DFT results

Neutral H in an interstitial position in CoGa2Ir (Fm-3m) (32-atom simulation cell) was studied in r²SCAN, where its DOS near E_F (about ±0.4 eV) equals 0.353 states/eV per atom, its electron spin polarization in an energy window around E_F equals 14.83 % and its largest atomic spin magnetic moment equals 1.153 Bohr magnetons.
The (10-10) surface of Mg3Rh2NiIn3 (P-62m) (6.5 Å film) was studied in HSE (remark: doubtful), where its work function Φ equals 4.1 eV.